First-principles data

Bi2GaS4I [C2/m], on the lattice of Bi2InS4I by HLE17 -> theoretical smallest direct gap 1.575 eV
O₈P₂TiZn [#12] by Hartree-Fock -> theoretical smallest direct gap 13.44 eV
SrSi4O9 [P-6c2] by TM -> theoretical smallest direct gap 4.616 eV
K₂PdS₂ [#36] by r2SCAN -> theoretical smallest direct gap 1.760 eV
Ca2Ta2O7 [Fd-3m], +2% biaxial strain in the (001) plane, other dimensions held by HSE06 -> theoretical smallest direct gap 3.697 eV, hole mass (harmonic mean over directions) 1.787 m_e, energy relative to the unstrained cell 11.59 meV/atom, mean in-plane stress, positive in tension 7.316 GPa
Hg₃STe₂ [#1] by HSE06 -> theoretical smallest direct gap 1.149 eV
Na₂Se₄SiSr [#121] by HSE06 -> theoretical smallest direct gap 3.362 eV
In₅P₃Sb₂ [#44] by HSE06 -> theoretical smallest direct gap 0.263 eV